Simulation summary

EtNH2 adsorbed on bare Co(0001), coverage 1.19 × 10¹⁴ cm⁻², molecular state; vdW-DF2; shortest bond from adsorbate N to surface Co 2.19 Å
tmeda adsorbed on Co/Si-terminated CoSi(100), tmeda: tetramethylethylenediamine; rev-vdW-DF2; shortest N–Co bond length between adsorbate and surface 2.14 Å; longest carbon-nitrogen bond length in the adsorbate 1.51 Å; d(C–C) in the adsorbate 1.53 Å